Calculated properties

Ti substituting for Sc in CsSc2F7 (Cmmm) (1 in 8) was studied in PBEsol+U, where its net spin magnetic moment per cell equals 1 μB and its largest single-site spin moment (m_max) equals 0.723 μB.
Within LDA, Co2Ni3Al5 (P4/mmm, #123) is found to have a density of electronic states g(E) within roughly 0.4 eV on either side of the Fermi level of 0.514 states/eV per atom.
Within r²SCAN, the (100) surface of IrCo4Al5 (Cmmm) (8.1 Å film) is found to have an average distance from each atom to its closest neighbor of 2.434 angstrom, a slab thickness between the outermost nuclei of 6.332 angstrom and a separation of the closest pair of atoms of 2.383 angstrom.
The (110) face of Co3Ni2Si5 (P4/mmm, #123) (7.9 Å film) was studied in r²SCAN, where its work function equals 4.78 eV.
Within r²SCAN, a bismuth-on-sulfur substitution (next to 1 Co and 3 Ni) in FeCoNi4S8 (I-4m2, #119) (1 in 16) is found to have a substitution energy of 1.47 eV.
Be2BO3F (R-3c, #167) was studied in HSE06, where its theoretical largest gap near E_F equals 8.159 eV and its theoretical ε(lowest unoccupied) − ε(highest occupied) equals 8.159 eV.
Within HSE06+D3, SbS2 (C2/m, #12) is found to have an average S nearest-neighbor distance of 2.248 angstrom.
Within SG4, Sc2PS (Pmmn) is found to have a density of electronic states g(E) within roughly 0.4 eV on either side of the Fermi level of 0.363 states/eV per atom.
Within LDA, tin arsenide (SnAs) (R3m, #160) is found to have a theoretical band gap E_g of 0.00 eV.
The (100) face of WPtNi2 (I-4m2, #119) (7.3 Å film) was studied in EAM (force field), where its surface formation energy equals 2.23 J/m^2.
A neutral oxygen monovacancy (site 4 of 4) in silver(II) sulfate (AgSO4) (P-1, #2) (36-atom cell, from the pure elements) was studied in r²SCAN, where its formation enthalpy equals 1.76 eV.
A sheet of PdSnSe4 (C2/m) (2 layers) was studied in HISS, where its ionization potential (IP) equals 6.25 eV.
Within HSE06, CsTiTe2 (C2/c, #15) is found to have a mean atomic volume of 43.3 Å³/atom.
The (11-20) surface of AuIn2Sn2Sb (R-3m) (8.1 Å film) was studied in r²SCAN, where its surface formation energy equals 0.37 J/m^2.
Within PBEsol, a neutral titanium monovacancy (8-fold site) in Ti3Bi (C2, #5) (32-atom cell, Ti-rich) is found to have a formation enthalpy of 1.04 eV.
A cobalt-on-nickel substitution (next to 8 Ni and 4 V) in V4Ni5 (I4/mmm, #139) (1 in 15) was studied in LDA, where its density of electronic states g(E) within roughly 0.4 eV on either side of the Fermi level equals 1.225 states/eV per atom.
Within HISS, HfGe2Si3N8 (C2/m, #12) is found to have a theoretical largest gap near E_F of 3.207 eV and a theoretical ε(lowest unoccupied) − ε(highest occupied) of 3.207 eV.
Ba2F5 (Ibam, #72) was studied in vdW-DF, where its density of electronic states g(E) within roughly 0.4 eV on either side of the Fermi level equals 1.027 states/eV per atom.
A fluorine-on-oxygen substitution (site 2 of 3) in barium metavanadate (BaV2O6) (C2/m, #12) (1 in 36) was studied in HSE06, where its theoretical largest gap near E_F equals 3.279 eV, its theoretical ε(lowest unoccupied) − ε(highest occupied) equals 0.364 eV, its net spin magnetic moment per cell equals 1 μB and its largest single-site spin moment (m_max) equals 0.326 μB.
Within B3LYP, neutral interstitial fluorine in Ac2ZnMnO6 (C2/m, #12) (30-atom cell) is found to have a theoretical ε(lowest unoccupied) − ε(highest occupied) of 2.200 eV, a net spin magnetic moment per cell of 8 μB and a largest single-site spin moment (m_max) of 2.656 μB.
Ti3Ir2NiGa3 (P-62m) was studied in r²SCAN+rVV10, where its density of electronic states g(E) within roughly 0.4 eV on either side of the Fermi level equals 0.355 states/eV per atom.
Within MACE-MPA-0 (machine-learned potential), Cu4Zn2SnGeSe8 (Amm2) is found to have an aggregate shear-wave velocity V_S of 2.015 km s⁻¹ and a Debye temperature Θ_D from the average sound velocity of 235.7 K.
A neutral Sc vacancy (site 2 of 2) in MgSc2TaN4 (P2/m) (32-atom cell) was studied in PBEsol, where its density of electronic states g(E) within roughly 0.4 eV on either side of the Fermi level equals 0.059 states/eV per atom.
Within r²SCAN, the (010) face of plutonium (Pu) (Fddd, #70) (9.7 Å film) is found to have an average distance from each atom to its closest neighbor of 2.328 angstrom, a slab thickness between the outermost nuclei of 8.123 angstrom and a separation of the closest pair of atoms of 2.288 angstrom.
CaMg2Au2 (P4/mmm, #123) was studied in r²SCAN, where its cell length a equals 4.208 angstrom and its c lattice constant equals 6.302 angstrom.
Within SevenNet-l3i5 (machine-learned potential), CeRu4Sn6 (I-42m, #121) is found to have a mean atomic volume of 21.6 Å³/atom.
Ga4N3As (Cm, #8) was studied in r²SCAN+SOC, where its density of electronic states g(E) within roughly 0.2 eV on either side of the Fermi level equals 0.058 states/eV per atom.
The (001) face of Ir2Co (C2/m, #12) (12.0 Å film) was studied in optPBE-vdW, where its magnetization M equals 0.56 μB/atom.
Within HSE06, Cd2SPo (I-42d, #122) is found to have a directionally averaged hole effective mass (harmonic mean) of 0.174 m₀.
An arsenic-on-titanium substitution in titanium disilicide (TiSi2) (P3212, #153) (1 in 9) was studied in r²SCAN, where its cell length a equals 4.727 angstrom, its c lattice constant equals 6.595 angstrom, its average distance from the impurity site to the 10 nearest atoms equals 2.752 angstrom and its change in average atomic volume equals 2.035 %.
A zinc-on-arsenic substitution in Sr5BiAs2 (Fmmm, #69) (1 in 8) was studied in r²SCAN, where its density of electronic states g(E) within roughly 0.4 eV on either side of the Fermi level equals 0.379 states/eV per atom.
Within HSE06, BaRh2Sb (R-3m, #166) is found to have a theoretical band gap E_g of 0.00 eV.